Calculations on BiRhCa (Pnma, orthorhombic) (gap: HSE06) with r2SCAN+rVV10, with independent particles yield an absorber thickness for OD = 3 at λ = 193 nm of 62 nm, a thin-film refractive index (n) at λ = 193 nm of 1.81 and an extinction coefficient κ of the film at a wavelength of 193 nm of 1.72.
With r2SCAN, with independent particles, we obtain for Y2RhSi2 (C2/m) (gap: HSE06) an absorber thickness for OD = 3 at λ = 193 nm of 56 nm, a thin-film refractive index (n) at λ = 193 nm of 1.82 and an extinction coefficient κ of the film at a wavelength of 193 nm of 1.92.
Calculations on NbTe2 (P-6m2, hexagonal) (gap: HSE06) with r2SCAN+rVV10, with independent particles yield an absorber thickness for OD = 3 at λ = 193 nm of 65 nm, a thin-film refractive index (n) at λ = 193 nm of 1.30 and an extinction coefficient κ of the film at a wavelength of 193 nm of 1.71.
Calculations on Bi3Tm4Te (Cmmm, orthorhombic) (gap: HSE06) with r2SCAN+rVV10, with independent particles yield an absorber thickness for OD = 3 at λ = 193 nm of 51 nm, a thin-film refractive index (n) at λ = 193 nm of 1.64 and an extinction coefficient κ of the film at a wavelength of 193 nm of 2.10.
Calculations on PtMo5Nb6 (Immm, orthorhombic) (gap: HSE06) with PBEsol, with independent particles yield an absorber thickness for OD = 3 at λ = 193 nm of 37 nm, a thin-film refractive index (n) at λ = 193 nm of 1.01 and an extinction coefficient κ of the film at a wavelength of 193 nm of 2.95.
Calculations on gray As (R-3m, rhombohedral) (gap: HSE06) with r2SCAN+D4, with independent particles yield an absorber thickness for OD = 3 at λ = 193 nm of 42 nm, a thin-film refractive index (n) at λ = 193 nm of 0.91 and an extinction coefficient κ of the film at a wavelength of 193 nm of 2.68.
With r2SCAN, with independent particles, we obtain for Pd4Th (Imma, orthorhombic) (gap: HSE06) an absorber thickness for OD = 3 at λ = 193 nm of 44 nm, a thin-film refractive index (n) at λ = 193 nm of 1.27 and an extinction coefficient κ of the film at a wavelength of 193 nm of 2.47.
With PBEsol, with independent particles, we obtain for Co4Zr3Ge2Si2 (Immm, orthorhombic) (gap: HSE06) an absorber thickness for OD = 3 at λ = 193 nm of 44 nm, a thin-film refractive index (n) at λ = 193 nm of 2.01 and an extinction coefficient κ of the film at a wavelength of 193 nm of 2.39.
With r2SCAN, with independent particles, we obtain for Zr3InN2 (P6_3/mmc, hexagonal) (gap: HSE06) an absorber thickness for OD = 3 at λ = 193 nm of 56 nm, a thin-film refractive index (n) at λ = 193 nm of 2.01 and an extinction coefficient κ of the film at a wavelength of 193 nm of 1.88.
With r2SCAN, with independent particles, we obtain for WC-type HfS (P-6m2) (gap: HSE06) an absorber thickness for OD = 3 at λ = 193 nm of 48 nm, a thin-film refractive index (n) at λ = 193 nm of 2.75 and an extinction coefficient κ of the film at a wavelength of 193 nm of 2.13.
With r2SCAN, with independent particles, we obtain for Hf6ON2 (P-31m, trigonal) (gap: HSE06) an absorber thickness for OD = 3 at λ = 193 nm of 61 nm, a thin-film refractive index (n) at λ = 193 nm of 2.08 and an extinction coefficient κ of the film at a wavelength of 193 nm of 1.72.
Calculations on Mg2B (P-3m1, trigonal) (gap: HSE06) with PBEsol, with independent particles yield an absorber thickness for OD = 3 at λ = 193 nm of 64 nm, a thin-film refractive index (n) at λ = 193 nm of 1.51 and an extinction coefficient κ of the film at a wavelength of 193 nm of 1.70.